Simulation summary

When Fe14CoNi [Cmmm, No. 65] is calculated with DFT-r2SCAN, the electronic density of states at the Fermi level N(E_F) is 0.52 per eV per atom.